DFT results

GGA-PBEsol predicts that AlInGa4P4As2 [Cm] has an average electron effective mass of 0.09 m_e. PET-MAD-S 1.6 (machine-learned potential) predicts that rhombohedral CoCuOSe [No. 160] has an arithmetic mean of the Voigt and Reuss shear moduli of 37.73 GPa, a Young's modulus (Voigt–Reuss–Hill average) of 102.6 GPa, a C11 of 165.6 GPa, a C12 of 66.20 GPa, a C13 of 84.99 GPa and a C33 of 370.5 GPa. GGA-PBEsol gives monoclinic Au2O3Sc2Se3 [No. 5] (+0.5% [100] uniaxial strain) a maximum distance from Sc to its first-shell neighbors of 1.946 Å and a strain averaged over the two transverse directions of -0.256 %. DFT-LDA predicts that 1T-hafnium disulfide [No. 164] ((0001) in-plane biaxial strain of +1.5%) has an average electron effective mass of 0.59 m_e. rev-vdW-DF2 predicts that Mo3SnTe8 [P-6m2] has a volume per atom of 26 Å3/atom. GGA-PBE gives monoclinic F3N3Y4 [No. 5] a reciprocal of the direction-averaged inverse hole effective mass of 2.206 m_e. GGA-PBEsol gives orthorhombic Al3As3In2P2 [No. 44] a lowest zone-center optical phonon frequency (negative if imaginary) of 50.15 cm^-1. GGA-PBEsol predicts that cubic AlInPt [No. 216] (under biaxial strain of +3.6% in the (001) plane, other dimensions fixed) (remark: without LO-TO splitting) has a maximum zone-center phonon frequency (no LO-TO splitting) of 203 cm^-1.